DFT results

| Compound | Space group | Functional | Energy of formation [eV/atom] | experimental value |
|---|---|---|---|---|
| Pt2Mo-type VNi2 | - | r²SCAN | -0.23 | - |
| YZr4N4 | I4/m | r²SCAN | -1.74 | - |
| TiTaSi | Fmmm | r²SCAN | -0.69 | - |
| GeSi7 | P-43m | r²SCAN | 0.00 | - |
| Ca4As2O | I-42d | r2SCAN+rVV10 | -1.77 | - |
| K5Na3Ta3Nb5O24 | P1 | r²SCAN | -2.81 | - |
| TiNb2C2 | R-3m | r²SCAN | -0.77 | - |
| Co4Rh4Si | I4/mmm | r²SCAN | -0.13 | - |
| Na2HfO3 | Pnma | r²SCAN | -2.71 | - |
| Sc6Fe2Pb | Immm | GGA-PBEsol | -0.27 | - |
| HgNi2S3 | P-3m1 | r²SCAN | -0.40 | - |
| ScTi3N4 | Cmmm | r²SCAN | -1.99 | - |
| CuSn2Sb3 | P3m1 | r²SCAN | 0.10 | - |
| Hf4N3 | R-3m | r²SCAN | -1.72 | - |
| Sr6CaH12 | R-3 | r²SCAN | -0.57 | - |
| Co3InSn2 | P-6m2 | r²SCAN | 0.06 | - |
| Ru2Si | Pnma | r²SCAN | -0.40 | - |
| FeSi-type RuSi | P213 | r²SCAN | -0.65 | RuSi (phase not stated): formation enthalpy -84.098 kJ/mol |
| palmierite-type Ba3Nb2O8 | - | r²SCAN | -3.16 | - |
| Co2CuGe2 | P-6m2 | r²SCAN | 0.13 | - |
| Zr4MoZn3 | P4/mmm | r²SCAN | -0.26 | - |
| CaMg5Sb4 | P-3m1 | r²SCAN | -0.69 | - |
| Ti2NbAl5 | I4/mmm | r²SCAN | -0.43 | - |
| Ga4AlAs5 | R3m | r2SCAN+rVV10 | -0.47 | - |